compound & space group & case & functional & calculated band gap E$_{g}$ [eV] \\
\hline
BeBrCl & Pbam & 1:1 superlattice & HSE06@PBE & 6.87 \\